Simulation summary

one H2 molecule on free-standing monolayer 1H-MoS2 with a vacancy of one Mo and three of its S neighbours (cut from the upper face), chemisorbed by HSE06-D3(BJ) on r2SCAN+rVV10 geometries (remark: the defect has reconstructed, with an atom moved to another site; one such state, which may not be the lowest) => calculated HOMO–LUMO gap at the Γ point in a periodic sheet of 77 atoms 1.37 eV
one He atom on free-standing monolayer h-BN with a triangular 16-atom hole (ten B and six N) whose 12 rim atoms are replaced by O, physisorbed on the upper side of the relaxed defect, whose two faces are inequivalent by HSE06-D3(BJ) on r2SCAN+rVV10 geometries => calculated HOMO–LUMO gap at the Γ point in a periodic sheet of 112 atoms 6.05 eV
one Xe atom on free-standing monolayer 1H-MoS2 with a hole of one ring (three Mo and three S columns), at the vdW adsorption minimum by HSE06-D3(BJ) on r2SCAN+rVV10 geometries => calculated HOMO–LUMO gap at the Γ point in a periodic sheet of 72 atoms 0.69 eV